Simulation summary

formula & space group & case & theory & remark & result \\
\hline
hafnium tantalum carbide HfTa$_{5}$C$_{5}$ & C2/m & (101)-oriented surface & r²SCAN & - & surface energy 2.03 J/m2 \\
2H-SiC & P63mc & - & the Wannier-Mott model (on r²SCAN's masses and permittivity) & by the Wannier-Mott model & calculated binding energy of the exciton that the optical gap counts 0.06 eV \\
Zn$_{2}$GeAs$_{4}$ & Pnma & - & r²SCAN & - & net magnetic moment 0.00 μB/atom \\
Cu4TiTe4 & P-43m & neutral Cu vacancy & r²SCAN & - & change of the net moment by a vacancy 0.00 μB \\
Ga2SiTe & I-42d & - & HSEsol & - & calculated least direct gap 1.46 eV; calculated band gap with spin-orbit coupling 1.17 eV; density 4.85 g/cm³; energy above competing phases 29 meV/atom \\
hafnium nitride Hf$_{8}$N$_{5}$ & P-4m2 & chlorine at an interstitial site (Cl$_\text{i}$) & r²SCAN & - & binding energy of one added Cl atom -0.64 eV; volume that one added Cl atom takes up 10.3 Å³; change of the cell's net moment with one Cl atom added 0.00 μB \\
iron germanide Fe$_{7}$Ge$_{3}$ & R-3m & - & r²SCAN+rVV10 & - & bulk modulus 141 GPa \\
barium vanadium oxide BaV$_{3}$O$_{6}$ & Immm & - & r²SCAN & the magnetic order is undecided & largest atomic moment 1.16 μB; magnetisation 0.39 T; lead of parallel spins over the best other order 2 meV per magnetic atom \\
AlN & F-43m & - & HSE06 & - & complexity factor of the holes in HSE06 10.9; hole mass in HSE06, in the lightest direction 1.40 mₑ; hole mass in HSE06, in the heaviest direction 1.40 mₑ; least vertical distance from the holes' band to the next, near its edge, in HSE06 0.00 eV; assured complexity factor of the holes in HSE06 6.9; assured density-of-states mass of the holes in HSE06 5.05 mₑ \\
YRu2RhB2 & Cmmm & (010) surface & r²SCAN & - & surface energy 2.13 J/m2 \\
Nb$_{36}$B$_{23}$S & Pmm2 & treated as non-magnetic & r²SCAN & - & volume 12.8 Å³/atom \\
intermetallic Mg$_{4}$Hg$_{3}$Sn & P4/mmm & - & r²SCAN & - & formation energy -0.18 eV/atom \\
mercury gold indium telluride Hg$_{2}$Au$_{3}$In$_{3}$Te$_{8}$ & P-4 & - & HSE06 & - & calculated band gap 0.00 eV \\
Rh2Zn3Sn2 & P63/mmc & - & r²SCAN & - & shear modulus 41 GPa; Young's modulus 110 GPa \\
indium vanadium oxide In$_{2}$V$_{2}$O$_{7}$ & C2/m & - & r²SCANh & - & calculated least direct gap 1.43 eV; density 5.07 g/cm³; energy above competing phases 28 meV/atom \\
LaYO$_{2}$(O$_{2}$) & Cm & lithium at the yttrium position (Li$_\text{Y}$) & the study of a defect (r²SCAN, against HSE06's band edges, with one trapped carrier's self-interaction removed) & - & defect's formation energy in mid-gap, under the growth that favours it -0.49 eV \\